Computed values

Sc3AlO (P63/mmc, no. 194)
functional: PBEsol
ρ(300 K): 90.3 μΩ cm

Zn4SSeTe2 (P3m1, no. 156)
functional: r2SCAN
mean atomic volume: 24.8 Å3/atom

Sr3Ca3SnS8 (R-3m, no. 166), +1.5% [11-20] uniaxial strain
functional: r2SCAN
E_strain: 1.326 meV/atom
tension-positive uniaxial stress: 1.069 GPa

Ag2ZnPbS4 (I-4, no. 82), ε_biax = -1.5% in the (001) plane
functional: SOGGA
remark: doubtful: differences from other cells or methods may come from unequal k-meshes, smearings or other settings
wavenumber of the lowest-lying optical phonon at the Brillouin zone centre (negative if imaginary): 29.46 cm^-1

K4BrCl3 (Imm2)
functional: PBEsol
static εr: 4.0

Sn2AsTe (R-3m, no. 166)
functional: r2SCAN
density of states within about 0.2 eV of the Fermi energy: 0.533 states/eV per atom

BaAgGe3 (I4mm)
functional: r2SCAN
density of states within about 0.2 eV of the Fermi energy: 0.218 states/eV per atom
ħω_p (directional average): 4.925 eV
ab-plane unscreened plasma frequency: 5.857 eV
Drude plasma energy ħω_p along the c axis: 2.037 eV
orientation-averaged ρλ product: 21.27 10⁻¹⁶ Ω m²
resistivity–mean free path product in the basal plane: 15.36 10⁻¹⁶ Ω m²

ZnCN2 (R-3m, no. 166)
functional: PET-OMAD-S (machine-learned potential)
incompressibility: 118 GPa

V2B (I4/mcm, no. 140)
functional: RPA@r2SCAN
ΔHf: -0.57 eV per atom

CsY2TlS4 (P-6m2, no. 187)
functional: PBEsol
electron effective mass: 0.73 mₑ

SrNi2Zn2 (Fmmm, no. 69)
functional: PBEsol+DMFT
highest long-lived on-site d-electron moment in the paramagnetic (PM) phase: 0.057 Bohr magnetons
largest instantaneous d-shell magnetic moment: 0.879 Bohr magnetons
quasiparticle mass renormalization: 1.255

SrRuRhSi2 (I-4m2, no. 119)
functional: AM05
ΔHf: -0.81 eV per atom

BeCdO2 (I-42d, no. 122)
functional: r2SCAN
remark: without LO-TO splitting
maximum zone-center phonon frequency (no LO-TO splitting): 700 cm^-1

MgTaIrZn (F-43m, no. 216)
functional: RPA@r2SCAN
ΔHf: -0.34 eV per atom

PbP2Te4 (R-3m), on the lattice of PbAs2Te4
functional: r2SCAN+rVV10
calculated direct gap Eg,dir: 0.619 eV

AgLiCdSiS4 (I-4, no. 82)
functional: PBEsol
calculated direct gap Eg,dir: 1.957 eV